DFT results

Crystal  System  Method  Remark  Result
peroxide center from intrinsic hole trapping (q = +2) in low-density amorphous InGaZnO4 at 5.53 g/cc  on atoms within a few Å of an O site at the top of the valence band, originally bonded to Ga at 2.00 Å, Zn at 2.06 Å, In at 2.08 Å, In at 2.16 Å, Fermi level at the conduction band minimum, against the perfect film  HISS  a learned potential made the glass; not checked against measurements, and a related check on crystals missed; one site in one model; includes a lasting rearrangement of the glass  formation energy (charge +2) 4.85 eV
adsorbed CHNH on Ir(111)  -  r²SCAN+rVV10//rev-vdW-DF2  the same calculation in rev-vdW-DF2 missed its lab check  formation energy (against CH4(g), NH3(g) and H2(g)) 0.90 eV
adsorbed CH3C(C)CHCCH3 on Ru(0001)  -  optB88-vdW//rev-vdW-DF2  the same calculation in rev-vdW-DF2 missed its lab check  formation energy (against CH4(g) and H2(g)) 4.20 eV
single N-for-O substitution in amorphous-phase Ga2O3  fourfold oxygen site, Ga–O bonds of 1.86, 1.94, 2.05 and 2.08 Å before substitution, εF at the CBM, ½N2 and ½O2 as references  DD-PBE0  a learned potential made the glass; not checked against measurements, and a related check on crystals missed; a single hole may be bound too weakly; one site in one model  formation energy (charge 0) 4.75 eV
N on O's site in amorphous In-Ga-Zn oxide (In:Ga:Zn = 2:2:1)  mean over sites, Fermi level at the conduction band minimum, against ½N2 and ½O2  HSE06 (relaxed in HSE06)  a learned potential made the glass; not checked against measurements, and a related check on crystals missed  formation energy (charge +1) 5.64 eV; formation energy (charge 0) 4.69 eV; formation energy (charge -1) 3.86 eV
atomic Ni adsorbed on Ni(111)  -  optB88-vdW//rev-vdW-DF2  the same calculation in rev-vdW-DF2 missed its lab check  formation energy (against Ni(s)) 1.11 eV
SiIN(CH3)2 adsorbed on the Si-terminated HfSi(210) surface (b < c < a)  -  RPBE//rev-vdW-DF2  the same calculation in rev-vdW-DF2 missed its lab check; some starts fell apart, so it may be short-lived  formation energy (against CH4(g), NH3(g), SiH4(g), HI(g) and H2(g)) 0.85 eV
MoO adsorbed on Si-terminated hexagonal MoSi2(10-11)  -  RPBE//rev-vdW-DF2  the same calculation in rev-vdW-DF2 missed its lab check  formation energy (against Mo(s), H2O(g) and H2(g)) -0.01 eV
O vacancy near the amorphous Al2O3/amorphous SiO2 interface  a-SiO2 side, 0.1 Å from interface 2, local coordination 1 Al + 1 Si, Fermi level at the valence band maximum of a-Al2O3, O2 molecule reference  HSE06  one site in one model; not converged with the cell's size; not checked against measurements  formation energy (charge 0) 5.34 eV
CH2CH on Ni/Si-terminated NiSi(111)  -  r²SCAN+rVV10//rev-vdW-DF2  the same calculation in rev-vdW-DF2 missed its lab check  formation energy (against CH4(g) and H2(g)) 0.84 eV
SiBr(CH3)2 adsorbed on Mo(110)  -  r²SCAN+rVV10//rev-vdW-DF2  the same calculation in rev-vdW-DF2 missed its lab check; some starts fell apart, so it may be short-lived  formation energy (against CH4(g), SiH4(g), HBr(g) and H2(g)) -0.11 eV
P2 adsorbate on TaSi2(10-12), Si-terminated  -  rev-vdW-DF2  this method missed its lab check; the surface itself rearranges  formation energy (against PH3(g) and H2(g)) -2.71 eV
SiClN(CH3)2 adsorbate on the silicon-terminated (112) face of tetragonal-phase WSi2  -  RPBE//rev-vdW-DF2  the same calculation in rev-vdW-DF2 missed its lab check  formation energy (against CH4(g), NH3(g), SiH4(g), HCl(g) and H2(g)) 1.12 eV
one added water molecule (whole or as two hydroxyls) in amorphous In-Zn oxide (In:Zn = 2:1)  at a site beside a void where it rests at charge 0 as two hydroxyls, with O bonded to Zn at 1.99 Å, In at 2.29 Å, In at 2.33 Å, and O bonded to Zn at 1.94 Å, Zn at 2.06 Å, In at 2.37 Å, Fermi level at the conduction band minimum, against water vapour  HSE06  a learned potential made the glass; not checked against measurements, and a related check on crystals missed; without dispersion; one site in one model; includes a lasting rearrangement of the glass  formation energy (charge 0) -0.99 eV
O vacancy near the amorphous SiO2/amorphous InGaZnO4 interface (model 2)  a-SiO2 side, 0.5 Å from interface 2, local coordination 1 Si + 2 Zn, Fermi level at the valence band maximum of a-InGaZnO4, O2 molecule reference  HSE06  one site in one model; not checked against measurements  formation energy (charge +1) 2.58 eV
CH2OH on Co/Si-terminated CoSi(100)  -  rev-vdW-DF2  this method missed its lab check  formation energy (against CH4(g), H2O(g) and H2(g)) 0.95 eV
Ta((CH3)3CN) adsorbed at the (110) face of Al3Ta with Al termination  -  RPBE//rev-vdW-DF2  the same calculation in rev-vdW-DF2 missed its lab check  formation energy (against Ta(s), CH4(g), NH3(g) and H2(g)) 4.32 eV
adsorbed CCHCO on Rh(111)  -  r²SCAN+rVV10//rev-vdW-DF2  the same calculation in rev-vdW-DF2 missed its lab check; the slab's lower magnetic state isn't used  formation energy (against CH4(g), H2O(g) and H2(g)) 3.99 eV
SiFI adsorbate on NbSi2(10-12), Si-terminated  -  r²SCAN+rVV10//rev-vdW-DF2  the same calculation in rev-vdW-DF2 missed its lab check; some starts fell apart, so it may be short-lived  formation energy (against HF(g), SiH4(g), HI(g) and H2(g)) -2.68 eV
O vacancy near the interface of SiO2 deposited on the polar faces of GaN  a-SiO2/GaN(000-1) N-face, interface 2, 2.7 Å into the a-SiO2, site bonded to 2 Si, EF = E_VBM(GaN), O2 molecule reference  HISS  one site in one model; not converged with the cell's size; not checked against measurements  formation energy (charge +2) -1.23 eV
amorphous indium gallium oxide (2:1 In:Ga) with one O replaced by N  O site with bonds to Ga (1.92, 1.94 Å) and In (2.06 Å) before defect formation, εF at the CBM, μ = ½E(N2) and ½E(O2)  DD-PBE0  a learned potential made the glass; not checked against measurements, and a related check on crystals missed; one site in one model  formation energy (charge +1) 4.39 eV; formation energy (charge -1) 3.68 eV
C in place of Si close to the boundary between the SiO2 film and the 4H-SiC(1-100) substrate  2.8 Å into the 4H-SiC from interface 1, at a site bonded to 4 C, Fermi level at the VBM of 4H-SiC, against graphite and Si  HSE06  one site in one model; not checked against measurements  formation energy (charge 0) 4.15 eV; formation energy (charge -1) 7.64 eV
chlorine-on-oxygen substitutional defect in amorphous indium-gallium-zinc oxide (In:Ga:Zn molar ratio of 1:1:2)  O site originally coordinated by Ga (1.88 Å) and three Zn (2.02, 2.07, 2.08 Å), EF at the CBM, referenced to ½Cl2 and ½O2  HISS  a learned potential made the glass; not checked against measurements; one site in one model; may include the glass's own relaxation  formation energy (charge +1) 2.52 eV; formation energy (charge -1) 4.55 eV
cyclo[CH2CH2CH2CHCHCH] adsorbed on Al-terminated γ-TiAl(110)  -  optB88-vdW//rev-vdW-DF2  the same calculation in rev-vdW-DF2 missed its lab check  formation energy (against CH4(g) and H2(g)) 4.98 eV
O vacancy near the amorphous HfO2/amorphous In2O3 interface  6.5 Å into the a-In2O3 layer from interface 2, bonded to 4 In, EF at EV(a-In2O3), reference: O2 molecules  HSE06  one site in one model; not converged with the cell's size; a lower structure may be missing; not checked against measurements  formation energy (charge +2) -1.44 eV
Ir(CH3C(O)CHC(CH2)O)(acac)2 adsorbed on Al/Ir-terminated IrAl(110)  acac: acetylacetonate  rev-vdW-DF2  this method missed its lab check  formation energy (against Ir(s), CH4(g), H2O(g) and H2(g)) 14.91 eV
Ti(CH3C(CH2)CH3)F3 adsorbed on the Al-terminated Al3Ti(110) surface  -  rev-vdW-DF2  this method missed its lab check  formation energy (against Ti(s), CH4(g), HF(g) and H2(g)) -3.37 eV
an O vacancy in amorphous In-Ga-Zn oxide (In:Ga:Zn = 4:2:3)  mean over sites, Fermi level at the conduction band minimum, against ½O2  r²SCAN  a learned potential made the glass; not checked against measurements  formation energy (charge +2) 2.86 eV
Al(CH2CHCH2)I on Al/Co-terminated CoAl(110)  -  optB88-vdW//rev-vdW-DF2  the same calculation in rev-vdW-DF2 missed its lab check  formation energy (against Al(s), CH4(g), HI(g) and H2(g)) -0.46 eV
AlCl2 on Al/Ni-terminated NiAl(110)  -  rev-vdW-DF2  this method missed its lab check  formation energy (against Al(s), HCl(g) and H2(g)) -3.40 eV
amorphous indium gallium oxide (3:1 In:Ga) with one O replaced by F  at an O site with original In–O bond lengths of 2.14, 2.19 and 2.28 Å, EF at the CBM, referenced to ½F2 and ½O2  HSE06  a learned potential made the glass; not checked against measurements; one site in one model; in a larger cell the conduction band may take its electrons  formation energy (charge -1) 1.76 eV
interstitial H near the interface of pseudomorphic Al0.25Ga0.75N on GaN(0001)  2.7 Å into the GaN from interface 1, the Ga face, (0001), of GaN against Al0.25Ga0.75N, bonded to 1 N at charge +1, bonded to 3 Ga at charge -1, Fermi level at the VBM of GaN, against H2 molecules  HSE06  one site in one model; not checked against measurements  formation energy (charge 0) 3.02 eV; formation energy (charge -1) 5.03 eV